Calculated properties

Compound & Symmetry & System & Method & Remark & Result & experimental value \\
\hline
IrCo3Si4 & No. 146 & +4.5% [0001]/[1-100] shear strain & r2SCAN meta-GGA & - & elastic strain energy 7.723 meV per atom; τ_shear 4.929 GPa & - \\
WSeTe & - & ultrathin sheet, biaxial strain ε∥ = -2.4% & r²SCAN+rVV10 & - & ionization energy 4.91 eV & - \\
SbAl2PAs2 & No. 8 & - & PET-OMat-S (machine-learned potential) & - & enthalpy of formation -0.19 eV per atom & - \\
ZrReS4 & P-6m2 & on the lattice of MoReS4 & PBE+D3(BJ) & - & near-Fermi-level density of states (DOS, window half-width ≈ 0.2 eV) 0.827 states/eV per atom & - \\
CoFe & No. 227 & - & WC & doubtful & magnetic moment per atom 1.94 μB/atom & CoFe (Pm-3m): saturation moment per atom = 2.5 μB (0 K) \\
CrCuTe2 & No. 123 & - & r2SCAN meta-GGA & - & computed VBM–CBM gap 0.00 eV & - \\
SnCdO2 & No. 99 & at p = 3 GPa & PBE+D3(BJ) & - & mean atomic volume 15.7 A^3/atom & - \\
Ba2CuCrF8 & No. 69 & biaxial ε∥ = -0.75%, (100) plane & DFT (PBE) & - & cell length a 8.570 Å; lattice parameter b 8.716 Å; lattice parameter c 11.10 Å; D_calc 4.342 g/cm3; mean nearest-neighbour (NN) spacing 2.071 Å; smallest first-neighbour distance of fluorine 1.937 Å & - \\
B6N5P & No. 146 & biaxial ε∥ = -2.4%, (0001) plane & GFN1-xTB (tight binding) & - & harmonic mean of the directional hole effective masses 1.001 m₀; elastic strain energy 22.25 meV per atom; average in-plane normal stress (+ tensile, − compressive) -22.69 GPa & - \\
ThCr2Si2-type SrPd2Sb2 & - & biaxial ε∥ = +1.5%, (001) plane & DFT (PBE) & - & near-Fermi-level density of states (DOS, window half-width ≈ 0.2 eV) 0.371 states/eV per atom; elastic strain energy 3.223 meV per atom; average in-plane normal stress (+ tensile, − compressive) 1.298 GPa & - \\
ordered Si0.25Ge0.75 & No. 115 & - & DFT-LDA & - & computed direct gap Eg,dir 0.591 eV & - \\
GaAl3B2N6 & P3m1 & at 8 GPa & PET-MAD-S 1.6 (machine-learned potential) & - & mean atomic volume 8.8 A^3/atom & - \\
MoSSe & No. 187 & (0001)-plane biaxial strain: +1.5%, cell clamped out of plane & SevenNet-0+D3(BJ) (machine-learned potential) & - & lowest zone-center optical phonon frequency (negative if imaginary) 15.08 cm⁻¹ & - \\
W6AlSi & No. 200 & - & r2SCAN meta-GGA & doubtful: it includes the strain energy of another functional's geometry & enthalpy of formation -0.08 eV per atom & - \\
ZnIn2SiO6 & No. 148 & biaxial ε∥ = +3%, (0001) plane & DFT-LDA & - & CBM effective mass 0.18 m₀ & - \\
TaMo5N6 & No. 12 & - & DFT (PBE) & - & near-Fermi-level density of states (DOS, window half-width ≈ 0.4 eV) 0.428 states/eV per atom & - \\